Calculated properties

r2SCAN+rVV10 run on GaCrS3 (Cmc21, orthorhombic) finished: density = 3.764 g/cm³, mean distance to the nearest neighbour = 2.285 Å, lattice constant a = 3.596 Å, lattice constant b = 18.27 Å, lattice constant c = 5.855 Å, mean distance from S to its 3 nearest neighbours = 2.358 Å
HSE run on Ag3CuCs4O4 (Fmm2, orthorhombic) finished: density = 5.018 g/cm³, mean distance to the nearest neighbour = 2.303 Å, lattice constant a = 6.207 Å, lattice constant b = 14.26 Å, lattice constant c = 14.70 Å, mean distance from Ag to its 2 nearest neighbours = 2.058 Å
r²SCAN run on PtPdFe4B4 (P4/m, tetragonal) finished: density = 9.561 g/cm³, mean distance to the nearest neighbour = 2.058 Å, lattice constant a = 5.612 Å, lattice constant c = 3.132 Å, mean distance from Pd to its 4 nearest neighbours = 2.276 Å, mean distance from Pt to its 4 nearest neighbours = 2.256 Å
HSE run on CaSe (P63/mmc) finished: density = 3.078 g/cm³, mean distance to the nearest neighbour = 2.899 Å, mean distance from Ca to its 4 nearest neighbours = 2.910 Å [measured: CaSe (Fm-3m): density 3.82 g/cm³]
r²SCAN run on WS2O (Cmme, orthorhombic) finished: density = 4.579 g/cm³, mean distance to the nearest neighbour = 2.058 Å, lattice constant a = 7.242 Å, lattice constant b = 9.134 Å, lattice constant c = 5.788 Å, mean distance from O to its nearest neighbour = 1.886 Å
r2SCAN+D3(BJ) run on Ag3ClF5 (Imm2, orthorhombic) finished: density = 5.452 g/cm³, mean distance to the nearest neighbour = 2.115 Å, lattice constant a = 4.764 Å, lattice constant b = 10.38 Å, lattice constant c = 5.591 Å, mean distance from F to its 2 nearest neighbours = 2.148 Å
r²SCAN run on Ca3NiCu (P21/m) finished: density = 3.179 g/cm³, mean distance to the nearest neighbour = 2.854 Å, lattice constant a = 7.821 Å, lattice constant b = 4.132 Å, lattice constant c = 8.357 Å, β of the conventional cell = 110.3 °
r²SCAN run on ordered Mo0.5W0.5O3 (P4mm, tetragonal) finished: density = 5.544 g/cm³, mean distance to the nearest neighbour = 1.811 Å, lattice constant a = 5.296 Å, lattice constant c = 4.013 Å, mean distance from W to its 5 nearest neighbours = 1.871 Å, mean distance from Mo to its 5 nearest neighbours = 1.856 Å
r²SCAN run on Mn2Al5Ga (Cmmm) finished: density = 4.670 g/cm³, mean distance to the nearest neighbour = 2.659 Å, lattice constant a = 5.327 Å, lattice constant b = 7.892 Å, lattice constant c = 5.320 Å, mean distance from Al to its 12 nearest neighbours = 2.705 Å
r²SCAN run on AlGa3Sb3As (Amm2, orthorhombic) finished: density = 5.095 g/cm³, mean distance to the nearest neighbour = 2.573 Å, lattice constant a = 4.274 Å, lattice constant b = 8.543 Å, lattice constant c = 12.07 Å, mean distance from Sb to its 4 nearest neighbours = 2.644 Å
r²SCAN run on Sn2Ni4Sr4Si3Ge3 (Cm, monoclinic) finished: density = 5.762 g/cm³, mean distance to the nearest neighbour = 2.595 Å, lattice constant a = 8.852 Å, lattice constant b = 8.442 Å, lattice constant c = 8.956 Å, β of the conventional cell = 104.4 °
r²SCAN run on Zn6Cd4Se3STe6 (Cm, monoclinic) finished: density = 5.500 g/cm³, mean distance to the nearest neighbour = 2.584 Å, lattice constant a = 35.44 Å, lattice constant b = 4.305 Å, lattice constant c = 7.447 Å, β of the conventional cell = 94.08 °
r²SCAN run on AlIn3Ga4P6Sb2 (Pm) finished: density = 4.598 g/cm³, mean distance to the nearest neighbour = 2.455 Å, lattice constant a = 7.096 Å, lattice constant b = 4.096 Å, lattice constant c = 13.62 Å, β of the conventional cell = 99.98 °
r²SCAN run on Ni3Fe3CoMn (I4mm, tetragonal) finished: density = 8.242 g/cm³, mean distance to the nearest neighbour = 2.469 Å, lattice constant a = 4.990 Å, lattice constant c = 14.80 Å, mean distance from Mn to its 12 nearest neighbours = 2.554 Å, mean distance from Co to its 12 nearest neighbours = 2.522 Å
r²SCAN run on Ni3Si2Ge2 (Cm, monoclinic) finished: density = 6.614 g/cm³, mean distance to the nearest neighbour = 2.348 Å, mean distance from Si to its 6 nearest neighbours = 2.422 Å, mean distance from Ge to its 6 nearest neighbours = 2.434 Å
HSE run on ordered BaSi1.25Ge0.75 (R3, rhombohedral) finished: density = 4.806 g/cm³, mean distance to the nearest neighbour = 2.760 Å, lattice constant a = 9.589 Å, lattice constant c = 11.81 Å, mean distance from Si to its 3 nearest neighbours = 2.470 Å, mean distance from Ge to its 3 nearest neighbours = 2.504 Å